crystal, symmetry, case, theory, density of states within about 0.4 eV of the Fermi level [states/eV per atom]
CuPd2Mg, No. 123, "neutral copper-on-palladium antisite defect (Cu(Pd)), calculated in a cell of 32 atoms", HISS, 0.190
Ni8YMg3, No. 160, "cadmium-for-magnesium substitution (Cd(Mg)) (next to 4 Mg and 12 Ni), substituted fraction x = 1/12", MGGAC, 0.852